DFT results

Nb4Ir4Ga2BiSb in I-4; PBE0; volume: 19.0 Å³/atom
chromium gallium nitride Cr₃GaN in R3̄m; PBEsol; density of states within about 0.4 eV of the Fermi level: 1.044 states/eV per atom
Ir-Co compound IrCo in P6̄m2, (112̄0) face, 7.9 Å film; r2SCAN+rVV10; surface energy: 3.16 J/m2
copper aluminate in I4₁/amd, Cd_Cu, 1 in 4; PBEsol+DMFT; largest lasting moment of a d shell in the paramagnet: 0.950 μB; largest instantaneous moment of a d shell: 0.977 μB
yttrium nickel aluminum silicide Y₂NiAl₄Si₂ in I4/mmm, Ni_Si⁰, 36-atom cell; r2SCAN; density of states within about 0.4 eV of the Fermi level: 0.327 states/eV per atom
Zr2NiP2 in P63/mmc, (10-10) surface, 6.5 Å film; SevenNet-0 (machine-learned potential); surface energy: 1.73 J/m2
Pt8Ni in I4/mmm, (100) surface, 16.5 Å film; PBEsol; density of states within about 0.2 eV of the Fermi level: 1.698 states/eV per atom; spin polarisation near the Fermi level: -22.02 %; largest spin moment on one atom: 0.795 μB
HfSn2S6 in C2/m; r2SCAN+rVV10; formation energy: -0.99 eV/atom
Ca-Mg-Cu compound Ca₂MgCu₂ in P3̄m1, Nᵢ⁰, 30-atom cell, from the pure elements; optB88-vdW (remark: doubtful: it includes the strain energy of another functional's geometry); formation energy: -2.09 eV
LaGa2Ge2 in P-3m1, (11-20) surface, 8.8 Å film; LDA (remark: doubtful: it includes the strain energy of another functional's geometry); surface energy: 0.93 J/m2
Cd₄ZnHgS₄Se₂ in Cm; PBEsol; hole mass (harmonic mean over directions): 0.230 m_e; shear modulus (Hill average): 18.03 GPa; Young's modulus (Hill average): 49.16 GPa; highest zone-centre vibration of the computed cell: 294.9 cm⁻¹; energy of mixing from Cd2HgS2Se and Cd2ZnS2Se in the Cmc21 structure: 3.725 meV/atom; Poisson's ratio (Hill average): 0.364
Ba₆S₅Te in C2/m, V_S⁰ (site 3 of 3), 36-atom cell, from the pure elements; r2SCAN+D3(BJ) (remark: doubtful); formation energy: 5.20 eV
chromium cobalt boride CrCoB in Fmmm, V_Cr⁰, 36-atom cell, from the pure elements; PBEsol; formation energy: 2.08 eV
ordered NbMnRuAl₀.₇₅Ga₀.₂₅ in P4̄3m; PBEsol; volume: 13.7 Å³/atom
Mg2NF in I41/amd, (001) surface, 10.0 Å film; HSE12s; calculated smallest direct gap: 3.328 eV
rubidium silver bromide RbAg₃Br₆ in P1, V_Ag⁰ (site 1 of 3), 30-atom cell, from the pure elements; r2SCAN; formation energy: 1.63 eV